DFT results

Crystal  Space group  Case  Method  Remark  Conduction-band effective mass [mₑ]
Cu₂NbO₆V  #146  -  AM05  -  1.98
Ca₂MgMoO₆  #225  -  PBEsol  doubtful  0.99
Ga₂Po₂Te₂Zn  #5  -  v2-sregTM  doubtful  0.07
AtBrMg  #12  nanosheet, layer count 2  r²SCAN+D3(BJ)  -  0.24
Al₄GaLa₃O₁₂  #8  -  rMS-RPBEl  -  0.55
RaI4  P-1  -  r2SCAN  doubtful  0.62
BaHgKSb  #216  -  PBEsol  -  0.18
AlAs₂Ga₄N₃  #1  -  PBEsol  -  0.09
BaO₄SrTl₄  #10  -  LDA  -  0.26
CaPb₂Te₃  #164  -  r2SCAN  -  0.20
Cd4S3Te  Cm  -  LAK  -  0.16
Pb2HgS3  C2/m  -  SCAN+rVV10  -  0.20
Cd₃Hg₂SeTe₄  #44  -  r2SCAN  -  0.04
As₂Ga₅N₃  #5  -  r2SCAN  -  0.09
BiCa₂MgSb  #36  -  TASK  -  0.34
AlIn2As3  Cmc21  -  LDA  -  0.02